Computed values

compound	symmetry	method	density of states at the Fermi energy [per eV per atom]
rhombohedral Co₄ZnGe₂	#166	r2SCAN meta-GGA	0.43
Sc4CoZn	C2/c	r2SCAN meta-GGA	0.72
tetragonal UPdGa₅	#123	r2SCAN meta-GGA	0.42
tetragonal CoAuZn₅	#123	r2SCAN meta-GGA	0.36
tetragonal Ca₂Cu₃ZnP₄	#115	r2SCAN meta-GGA	0.12
hexagonal YPt₄In₄	#194	r2SCAN meta-GGA	0.37
hexagonal Hf₂ZnN	#194	r2SCAN meta-GGA	0.37
hexagonal Ba₂LaAg₆	#191	r2SCAN meta-GGA	0.67
orthorhombic ScCoSn	#63	r2SCAN meta-GGA	0.58
tetragonal Ni₄Cu₅	#139	r2SCAN meta-GGA	0.59
tetragonal DyCuAs₂	#129	r2SCAN meta-GGA	0.21
tetragonal BaMg₂RhIn	#123	r2SCAN meta-GGA	0.52
Ni2ZrSi	Cmcm	r2SCAN meta-GGA	0.61
monoclinic Ta₂V₃W₆	#12	r2SCAN meta-GGA	0.64
cubic Nb₂MnRu	#225	r2SCAN meta-GGA	0.82
rhombohedral LaY₂Ir₉	#166	r2SCAN meta-GGA	0.97
rhombohedral Ag₆Zn₁₂Al	#148	r2SCAN meta-GGA	0.17
hexagonal Fe₂Al₅	#194	r2SCAN meta-GGA	0.090
orthorhombic DyFeB₄	#55	r2SCAN meta-GGA	0.20
orthorhombic YBi₂IrO₈	#65	r2SCAN meta-GGA	0.21
rhombohedral Mn₃Cr₃Te₈	#166	r²SCAN+rVV10	0.21
monoclinic LiBi₂PtO₆	#14	r2SCAN meta-GGA	0.42
monoclinic Zn₅Ga₆	#12	r2SCAN meta-GGA	0.24
rhombohedral Cu₄GaTe₅	#160	r²SCAN+rVV10	0.56
cubic MgPtCuGa	#216	r2SCAN meta-GGA	0.28
monoclinic Sb₄As₂Se₃	#12	r²SCAN+rVV10	0.037
tetragonal MgPd₂In	#123	r2SCAN meta-GGA	0.36
tetragonal MnAu₅Sb	#123	r2SCAN meta-GGA	0.40
monoclinic SrAu₃Ge₃	#11	r2SCAN meta-GGA	0.29
monoclinic Sn₃SeS₂	#15	r²SCAN+rVV10	0.002
tetragonal Ba₂Zn₄GaSn₃	#115	r2SCAN meta-GGA	0.31
orthorhombic Nb₃C₂	#70	r2SCAN meta-GGA	0.54